## baddeleyite-type HfO<sub>2</sub>, nearest-neighbor F<sub>i</sub>–H<sub>i</sub> pair, in its lowest form at each charge
r2SCAN results
remark: the supercell may bias an open shell's anisotropy; not checked against measurements
lowest principal value of the elastic dipole (positive if it expands the crystal) (charge +1, Fermi level at the valence band top): -1.3 eV
middle principal value of the elastic dipole (positive if it expands the crystal) (charge +1, Fermi level at the valence band top): 3.1 eV
highest principal value of the elastic dipole (positive if it expands the crystal) (charge +1, Fermi level at the valence band top): 9.3 eV

## B4 ZnO, nearest-neighbor Si<sub>Zn</sub>–V<sub>Zn</sub> pair, in its lowest form at each charge
HSE06 results
remark: not checked against measurements
lowest principal value of the elastic dipole (positive if it expands the crystal) (charge 0): -3.4 eV
middle principal value of the elastic dipole (positive if it expands the crystal) (charge 0): -2.7 eV
highest principal value of the elastic dipole (positive if it expands the crystal) (charge 0): 0.1 eV